Within GGA-PBEsol, the band of the O-H stretch of OH bonded to Si (2 modes per cell) at the reacting site after the step O-SiMe3* + WF6 → O-WF5* + SiMe3F (earlier: SiMe3(NMe2) binds at O-H and loses NMe2 as HNMe2) on (101) surface of α-cristobalite SiO₂ with 4.9 Q³ silanols/nm² (A_cell = 1.6 nm²) (remark: such values missed their lab check in r2SCAN+rVV10; the product may have lower forms) is found to have an intensity-weighted mean harmonic frequency of 3706 cm-1.
The band of the antisymmetric Mo-O stretch of O bonded to Ir and Mo (one mode per cell) at the reacting site before the step MoO2Cl* → MoO2* + Cl* (earlier: MoO2Cl2 dissociates at its bond to Cl) on pristine Ir(111) (A_cell = 1.0 nm²) was studied in r²SCAN+rVV10 (remark: such values missed their lab check in r2SCAN+rVV10), where its wave number (harmonic) equals 783 cm-1.
The band of the C-H stretch of CH3 bonded to N (the lower in wavenumber of 2 such; 2 modes per cell) at the reacting site before the step NMe2* → MeN=CH2* + H* (earlier: NMe2 is adsorbed alone) on pristine Ru(0001) (A_cell = 1.0 nm²) was studied in rev-vdW-DF2 (remark: such values missed their lab check in r2SCAN+rVV10), where its intensity-weighted mean harmonic frequency equals 2708 cm-1.
Within PBEsol at r²SCAN's lattice, the O-H pair (Oᵢ–Hᵢ) in ferroelectric orthorhombic HfO₂ (charge -3, C1 symmetry, local vibrational mode: the highest of 4) is found to have a vibrational wavenumber in the harmonic approximation using a cell with 96 sites and a single k point of 1639 cm-1.
Within HSE, the Mo-C pair (Mo_W–C_S) in tungstenite (WS₂) (P6₃/mmc) (2H polytype, at the measured lattice, charge 0, Cs symmetry, local vibrational mode: the highest of 5) is found to have a wave number within the harmonic approximation of 674 cm-1.
Al on La's site next to F on O's site in hexagonal La2O3 (P-3m1) (charge +1, at a 6-fold site of O, Cs symmetry, local vibrational mode: the highest of 4, mainly a stretch of O-Al) was studied in r²SCAN (remark: its lab check passed, but had no case like this), where its wave number within the harmonic approximation equals 672 cm-1, its vibrational wavenumber in the harmonic approximation using a cell with 70 sites and a single k point equals 675 cm-1 and its harmonic vibrational frequency with ¹⁸O substituted for ¹⁶O at an O site 1.80 Å from the defect Al atom equals 666 cm-1.
Within r²SCAN, the H-Ta pair (Hᵢ–Ta_Hf) in ordered Hf₀.₅Zr₀.₅O₂ (Pc) (polar orthorhombic phase, Hf and Zr in alternate (001) planes, charge -1, C1 symmetry, local vibrational mode: the 2nd highest of 3) is found to have a wave number within the harmonic approximation of 1450 cm-1 and a harmonic LVM frequency ω after D-for-H substitution at the defect of 1040 cm-1.
Within r²SCAN+rVV10, a gain peak (mostly the O-H stretch of OH bonded to Hf and In) in the infrared difference spectrum (after less before, reacting groups only, field normal to the surface, 20 cm-1 line width) of the step O-HfCl3* + H2O → O-HfCl2(OH)* + HCl (earlier: HfCl4 binds at O-H and loses Cl as HCl) on amorphous InGaZnO₄ surface with 6.9 OH groups per nm² (A_cell = 1.2 nm²) (remark: such values missed their lab check in r2SCAN+rVV10; one small patch, and a learned potential made the glass; other bonds also changed, which the equation doesn't show; the product may have lower forms) is found to have a wave number (harmonic) of 3757 cm-1.
The band of the symmetric N-C stretch of CH3 bonded to N (3 modes per cell) at the reacting site after the step N-H* + Hf(NMe2)4 → N-Hf(NMe2)3* + HNMe2 on β-Si₃N₄(10-10) with NH₂ and NH coverages of 4.5 and 4.5 nm⁻² (A_cell = 1.3 nm²) was studied in r²SCAN+rVV10 (remark: such values missed their lab check in r2SCAN+rVV10; the product may have lower forms), where its intensity-weighted mean harmonic frequency equals 971 cm-1 and its harmonic frequency with H replaced by D equals 837 cm-1.
Within rev-vdW-DF2, the band of the Ge-Si stretch of SiH2 bonded to Cl and Ge (one mode per cell) at the reacting site after the step SiH3Cl(g) → SiH2Cl* + H* (at neighbouring atoms of two dimers in one row (bare Si and bare Ge)) on clean 2×1-reconstructed Si(001) surface (A_cell = 2.4 nm²) (remark: the product may have lower forms) is found to have a wave number (harmonic) of 340 cm-1.
The Ti-N pair (Ti_In–N_O) in cubic In₂O₃ (charge +2, C1 symmetry, local vibrational mode: the highest of 2, mainly a stretch of O-N) was studied in HSE06 at r²SCAN's lattice (remark: its lab check passed, but had no case like this), where its wave number within the harmonic approximation equals 869 cm-1.
The H-N pair (Hᵢ–N_P) in ZB InP (charge 0, C3v symmetry, local vibrational mode: the 2nd highest of 4, a bend or wag of H across its bond to N, 2-fold degenerate) was studied in RPBE at r²SCAN's lattice, where its vibrational wavenumber in the harmonic approximation using a cell with 64 sites and a single k point equals 836 cm-1.
Within r²SCAN, the O-Si pair (Oᵢ–Si_Ga) in beta-Ga₂O₃ (charge -1, at a 4-fold site of Ga, C1 symmetry, local vibrational mode: the 3rd highest of 3) (remark: its lab check passed, but had no case like this; the structure may be metastable in r2SCAN; may lie within the host's longitudinal optical band) is found to have a wave number within the harmonic approximation of 839 cm-1, an ω_harm (defect ²⁸Si → ³⁰Si) of 837 cm-1 and a harmonic wavenumber after ¹⁶O → ¹⁸O isotopic substitution of the defect's oxygen of 835 cm-1.
Within r²SCAN, the Sc-B pair (Sc_Si–B_Si) in 4H-SiC (4H polytype, charge -1, Cs symmetry, local vibrational mode: the 3rd highest of 4, in a phonon gap) (remark: its lab check passed, but had no case like this) is found to have a wave number within the harmonic approximation of 695 cm-1 and an ω_harm (defect B: ¹¹B → ¹⁰B) of 702 cm-1.
Within r²SCAN+rVV10, the band of the O-H stretch of weakly hydrogen-bonded OH bonded to two Al (one mode per cell) at the reacting site after the step O-MoCl4* + H2O → O-MoCl3(OH)* + HCl (earlier: MoCl5 binds at O-H and loses Cl as HCl) on hydroxylated α-Al₂O₃(0001) surface with 15.3 bridging OH groups per nm² (A_cell = 1.4 nm²) (remark: such values missed their lab check in r2SCAN+rVV10; the product may have lower forms) is found to have a wave number (harmonic) of 3797 cm-1 and a harmonic frequency with H replaced by D of 2765 cm-1.
Within r²SCAN+rVV10, a gain peak (mostly the umbrella of CH3 bonded to N) in the infrared difference spectrum (after less before, reacting groups only, field normal to the surface, 20 cm-1 line width) of the step SiMe3(NMe2) → SiMe3* + NMe2* on pristine Rh(111) (A_cell = 1.0 nm²) (remark: such values missed their lab check in r2SCAN+rVV10; the product may have lower forms) is found to have a wave number (harmonic) of 1433 cm-1.
Within r²SCAN, C on As's site next to interstitial H in CuAu-I ordered InGaAs2 (P-4m2) (In and Ga in alternate (001) planes (the real alloy is mostly random), charge 0, Cs symmetry, local vibrational mode: the 5th highest of 6) (remark: the structure may be metastable in r2SCAN) is found to have a wave number within the harmonic approximation of 522 cm-1, a harmonic LVM frequency ω after D-for-H substitution at the defect of 455 cm-1 and a harmonic LVM frequency (defect carbon as ¹³C instead of ¹²C) of 505 cm-1.
Within PBEsol at r²SCAN's lattice, the Li-Ag pair (Liᵢ–Ag_Zn) in zincite (ZnO) (charge 0, Cs symmetry, local vibrational mode: the highest of 6) (remark: its lab check passed, but had no case like this) is found to have a wave number within the harmonic approximation of 725 cm-1.
A gain peak (mostly the rock of CH3 bonded to N) in the infrared difference spectrum (after less before, reacting groups only, field normal to the surface, 20 cm-1 line width) of the step O-H* + Hf(NMe2)4 → O-Hf(NMe2)3* + HNMe2 on hydroxylated MgO(111), with 13.1 bridging OH per nm² (A_cell = 0.9 nm²) was studied in r²SCAN+rVV10 (remark: such values missed their lab check in r2SCAN+rVV10; the product may have lower forms), where its wave number (harmonic) equals 1260 cm-1.
Within r²SCAN, the F-Cd pair (Fᵢ–Cd_Ga) in wurtzite GaN (charge -1, C1 but nearly Cs symmetry, local vibrational mode: the 3rd highest of 8, mostly of atoms other than the defect's F) (remark: may lie within the host's longitudinal optical band) is found to have a wave number within the harmonic approximation of 766 cm-1.